DFT results

Crystal & Symmetry & Case & Functional & Remark & Result \\
\hline
orthorhombic Ga$_{6}$PSb$_{5}$ & Pmm2 & point defect Al$_\text{Ga}$ (site 3 of 4), on 1 of 24 sublattice sites & r²SCAN+SOC & doubtful: it includes the strain energy of another functional's geometry & substitution energy -0.04 eV \\
tetragonal Y$_{2}$RuAgC & P4/mmm & point defect B$_\text{C}$, on 1 of 6 sublattice sites & r²SCAN+SOC & - & density of states within about 0.4 eV of the Fermi level 0.488 states/eV per atom \\
monoclinic MgPbSn$_{2}$Te$_{4}$ & P2/m & point defect V$_\text{Te}$ (q = 0) (next to 1 Mg, 2 Pb and 3 Sn), supercell size: 32 atoms & GW (G0W0@r²SCAN) & - & calculated widest gap near the Fermi level 0.285 eV; calculated gap between filled and empty levels 0.285 eV \\
rhombohedral Al$_{4}$Hf$_{2}$NbC$_{6}$ & R$\bar{3}$m & vanadium atom occupying a Hf lattice site, on 1 of 8 sublattice sites & BEEF-vdW & doubtful: it includes the strain energy of another functional's geometry & substitution energy 2.11 eV \\
Ti$_{2}$WSi$_{2}$ & - & film with its surfaces parallel to the (101) planes, ca. 11 Å thick, in the ordered crystal's own setting, outermost Ti sites occupied by Nb & DFT-r2SCAN & - & density of states within about 0.2 eV of the Fermi level 0.445 states/eV per atom \\
monoclinic LaNi$_{2}$O$_{4}$ & C2/c & point defect Mg$_\text{La}$, on 1 of 4 sublattice sites & N12 & doubtful: it includes the strain energy of another functional's geometry & substitution energy 4.29 eV \\
triclinic Li$_{2}$TlMnBr$_{6}$ & P$\bar{1}$ & (100) facet, 5.2 Å thick film & HSEsol & - & net moment 0.40 μB/atom \\
rhombohedral TiVMo$_{2}$O$_{6}$ & R3 & point defect Sc$_\text{Ti}$, on 1 of 4 sublattice sites & DFT-r2SCAN & doubtful: the cells may differ in a second way, such as a distortion that only some of them made, so their differences needn't come from the stated change & lattice constant a 5.042 Å; lattice constant c 14.77 Å; mean distance from the doped site to its 6 nearest neighbours 2.113 Å; change in volume per atom 0.989 % \\
orthorhombic Sr$_{2}$AuAg$_{3}$Al$_{4}$ & C222 & point defect Si$_\text{Al}$ (site 2 of 3), on 1 of 12 sublattice sites & SevenNet-0 (machine-learned potential) & - & substitution energy 0.27 eV \\
Co2AuTe4 & I41/amd & Al on the Co site, site fraction 1/8 & DFT-PBEsol & - & lattice constant a 7.694 Å; lattice constant c 10.89 Å; mean distance from the doped site to its 6 nearest neighbours 2.717 Å; change in volume per atom 2.509 % \\
cubic Sc$_{16}$Se$_{15}$N & Im$\bar{3}$m & - & DFT-r2SCAN & - & density of states within about 0.4 eV of the Fermi level 0.593 states/eV per atom \\
IrNi5Zn6 & Cmmm & (010) surface, 12.2 Å film & DFT-r2SCAN & - & surface energy 1.78 J/m2 \\
hexagonal Cr$_{2}$MoVN$_{4}$ & P$\bar{6}$m2 & - & DFT-HSE06 & doubtful: it includes the strain energy of another functional's geometry & energy of formation -0.42 eV/atom \\
WMoIrRh & Pmmm & neutral Ir vacancy, 32-atom cell & DFT-r2SCAN & - & density of states within about 0.4 eV of the Fermi level 0.615 states/eV per atom \\
alpha-Mg$_{2}$C$_{3}$ & - & (100) facet, 13.2 Å thick film & DFT-HSE06 & - & electron affinity 3.22 eV \\
Mg5La2Y & I4/mmm & (110) surface, 12.9 Å film & DFT-r2SCAN & - & calculated band gap 0.00 eV \\